We ran PBE on LiInSeTe in P3m1 and found that its calculated smallest direct gap is 0.542 eV.
We ran LDA on Sc3AlN4 in Cmmm (+2% uniaxial strain along [001]) (remark: doubtful) and found that its lowest optical phonon at the zone centre (negative if imaginary) is 130.0 cm⁻¹.
When Hf3Si3N8 in R-3m is calculated with PET-MAD-S 1.6+D3(BJ) (machine-learned potential), the bulk modulus is 242 GPa.
When ZrTaNb2N4 in Pmm2 (ε_biax = +2.4% in the (001) plane, all other strains zero) is calculated with SevenNet-l3i5 (machine-learned potential), the energy relative to the unstrained cell is 25.69 meV/atom and the mean in-plane stress, positive in tension is 14.66 GPa.
When GeSiO4 in P-421m (+1.5% uniaxial strain along [001], other dimensions held) is calculated with LAK, the calculated band gap is 3.85 eV.
When ordered Sn0.5Ge0.5S1.5Se0.5 in Ima2 is calculated with r2SCAN, the lattice constant a is 7.541 Å, the lattice constant b is 10.21 Å, the lattice constant c is 7.050 Å, the density is 4.485 g/cm³, the mean distance to the nearest neighbour is 2.477 Å and the shortest distance from Se to its first shell of neighbours is 2.562 Å.
We ran r2SCAN on Zr5Al2C3 in R-3m (+1.5% uniaxial strain along [11-20]) and found that its volume is 16.7 Å³ per atom.
When ordered BiSbS1.5Te1.5 in R3m ((001) biaxial strain, ε = +2%) is calculated with SevenNet-0+D3(BJ) (machine-learned potential), the volume is 28.7 Å³ per atom.
When CuAu-ordered GaAs0.5P0.5 is calculated with PET-OMAD-S (machine-learned potential), the volume is 21.4 Å³ per atom.
When Ba2HfO4 in I4/mmm (-3% uniaxial deformation along [001]) is calculated with PBEsol, the energy relative to the unstrained cell is 9.187 meV/atom and the uniaxial stress, positive in tension is -5.988 GPa.
We ran r2SCAN on a sheet of BiSbSe2Te and found that its ionization energy is 5.84 eV.
We ran PBEsol on TiS2 in I-42d (at 0.5 GPa) and found that its change in volume is -3.363 %.